| crystal | method | remark | ΔE for dissociative chemisorption from the free gas [eV] |
|---|---|---|---|
| one H2S molecule on free-standing graphene with a hexagonal pore made by removing one C6 ring | r²SCAN+rVV10 | r2SCAN+rVV10 missed its lab check on the few such cases measured; one such state, which may not be the lowest | -9.22 |